Calculated properties

bare TiN(100) surface, surface Ti atom (bonded to 5 N, and to N of the adsorbate; 0.1 Å below the adsorbate-free surface's top heavy atom) beside intact adsorbed SiH3(NMe2), coverage 0.86 × 10¹⁴ cm⁻² | RPBE ΔSCF on r²SCAN+rVV10 geometries (remark: its lab check passed, but had no case like this) | core-level Ti 2p3/2 binding-energy shift (relative to the substrate's own line): 0.01 eV